Calculated properties

Within PBEsol ΔSCF on HSE06 geometries, a Si atom (bonded to 3 O at 1.60 to 1.62 Å and 1 Si at 2.34 Å; bonded to the added O; 1.4 Å into the amorphous SiO2 from the interface) at a Si dangling bond (backed by two O and one Si) with added O (charge -1; 1.8 Å into the amorphous SiO2 from the interface) in a stack of SiO₂ layer on the (110) surface of silicon (remark: atoms' shifts narrowly missed their lab check; one small model of the interface; the frozen core made Si's shifts 12% too large in test molecules; includes this model's interface dipole) is found to have a BE(Si 2p) − mean BE(Si 2p inside defect-free Si) of 2.07 eV, an initial-state component of the Si 2p binding-energy shift, referenced to the average peak position inside the pristine silicon of 0.74 eV and a Si 2p BE shift due to core-hole screening, relative to the mean line inside the Si in the absence of the defect of 1.33 eV.
A defect pair of fluorine on the carbon site and a vacant silicon site in 4H-SiC (4H polytype, charge -3, on the Si site with 4 C at 1.88 to 1.89 Å and the C site with 4 Si at 1.88 to 1.90 Å, atom: Si with 1 F at 1.62 Å and 3 C at 1.83 to 1.88 Å, 1.6 Å from the defect) was studied in HSE06 ΔSCF on r2SCAN geometries (remark: such values missed their lab check; the frozen core may make Si's shifts 10 to 20% too large), where its Si 2p core-level shift relative to the same site in the perfect crystal equals -0.21 eV and its Si 2p BE shift referenced to the mean over Si sites in the pristine host equals -0.23 eV.
Within PBEsol ΔSCF on HSE06 geometries, a Si atom (bonded to 3 O at 1.61 to 1.63 Å and 1 Si at 2.46 Å; 1.5 Å from the defect's centre; 3.6 Å into the amorphous SiO2 from the interface at the C face (000-1) of 4H-SiC) at an O vacancy (charge 0; 2.3 Å into the amorphous SiO2 from the interface at the C face (000-1) of 4H-SiC) in a stack of nitrided SiO₂ layer on the basal faces of 4H-SiC (remark: atoms' shifts narrowly missed their lab check; one small model of the interface; the frozen core made Si's shifts 12% too large in test molecules) is found to have a Si 2p core-level shift relative to the same atom in the defect-free structure of -0.81 eV, an initial-state term of ΔEB(Si 2p) relative to the same atom in the defect-free model of -0.12 eV and a screening part of the defect-induced Si 2p core-level shift (same atom, with vs. without the defect) of -0.69 eV.